Simulation summary

We ran PBEsol ΔSCF on r²SCAN+rVV10 geometries on an N atom (in a molecule with no bond to the surface; bonded to 2 C) of intact adsorbed 1,2,4-triazole on am-SiO2 with a surface concentration of 4.1 Si-CH3 moieties per nm² (at a coverage of 0.69/nm²) (remark: not checked against measurements; one small patch, and a learned potential made the glass) and found that its core-level N 1s binding-energy shift (relative to N bonded to 2 C in gaseous triazole) is -1.66 eV. When an N atom (bonded to 3 Si at 1.70 to 1.79 Å; 3.4 Å from the defect's centre; 3.7 Å into the amorphous Si3N4 from the interface) at a Si dangling bond (backed by two N and one O) (charge 0; spin moment 1 μB; 0.7 Å into the amorphous Si3N4 from the interface) in a stack of SiO2 film on Si3N4 is calculated with r²SCAN ΔSCF on HSE06 geometries (remark: atoms' shifts narrowly missed their lab check; one small model of the interface; the mean of any spin-split line), the N 1s CLS vs. the same atom with the defect absent is 0.00 eV. When the H–vacancy complex (H_i–V_Si) in beta-Si3N4 in P63/m (charge -3, atom: N with 2 Si at 1.62 Å, 1.9 Å from the defect) is calculated with PBEsol ΔSCF on r²SCAN geometries (remark: such values missed their lab check), the N 1s binding energy shift with respect to the corresponding site in the pristine bulk is -3.85 eV and the N 1s BE shift referenced to the mean over N sites in the pristine host is -3.75 eV. When an N atom (in C8H20N2Si; bonded to 2 C and Si, and to Ru of the surface) of reacted SiH2(NEt2)2 (split into C8H20N2Si (on Ru) and 2 × H (on Ru)) on bare Ru(0001) (coverage 0.63 per nm²) is calculated with PBEsol ΔSCF on r²SCAN+rVV10 geometries (remark: not checked against measurements; other products may be lower), the core-level N 1s binding-energy shift (relative to N bonded to 2 C and Si in gaseous SiH2(NEt2)2, after adding the adsorbate-free surface's work function) is 0.42 eV.